- H2 adsorbed on Ru(0001) precovered with 0.6 cymene per nm², 1.59 nm² cell, cymene: p-cymene: rev-vdW-DF2 net QTAIM charge on the adsorbate -0.08 e, Δφ on adsorption -0.08 eV, top harmonic vibrational frequency of the adsorbed species 2165 cm^-1
- Zn(C2H5) adsorbed on Mo(110): rev-vdW-DF2 net QTAIM charge on the adsorbate -0.05 e, adsorption-induced work function change at a coverage of one adsorbate per 1.12 nm² -0.05 eV, top harmonic vibrational frequency of the adsorbed species 2994 cm^-1